First-principles data

SrCuGe [P6₃/mmc], (11-20)-oriented surface, 4.1 Å thick layer; DFT-LDA (remark: doubtful: it includes the strain energy of another functional's geometry); specific surface energy: 1.2 J/m²
Y8CP3Se3 [R-3m], neutral C interstitial, 30-atom cell; HSE06 hybrid DFT; density of states N(E) averaged over approximately E_F ± 0.4 eV: 0.338 states/eV per atom
ScCoP [P31m], neutral missing P atom (v(P)) (next to 6 Co and 3 Sc), 27 atoms per supercell; r2SCAN meta-GGA; density of states N(E) averaged over approximately E_F ± 0.4 eV: 0.257 states/eV per atom; spin polarization near the Fermi level: -12.89 %; net spin magnetisation per cell: 8.375 Bohr magnetons; maximum spin magnetic moment on a single atom: 1.329 Bohr magnetons
Ta₅Fe [C2/m]; WC; net magnetic moment μ: 0.0 Bohr magnetons per atom